DFT results

| formula | space group | system | method | theoretical Eg [eV] |
|---|---|---|---|---|
| monoclinic Cd2Sn2P3Sb | C2 | +1.5% biaxial strain in the (010) plane | HISS | 1.11 |
| tetragonal ScTi3Ag4 | I4mm | on the lattice of Zr3ScAg4 | HSE12 | 0.00 |
| orthorhombic GaAlN2 | Pmn2_1 | - | HSE06 | 4.29 |
| AgBSe2 | Cc | at 4 GPa | GW (G₀W₀@r2SCAN) | 1.37 |
| monoclinic CoAl7 | P2/m | on the lattice of AgAl7 | HSE06 | 0.00 |
| orthorhombic Co4HfNbSi4 | Cmmm | +1.6% uniaxial strain along [100] | r²SCAN | 0.00 |
| trigonal Ta2Zr2CN | P3m1 | - | SOGGA | 0.00 |
| orthorhombic BaPb2F6 | Immm | - | DD-r2SCANH | 7.58 |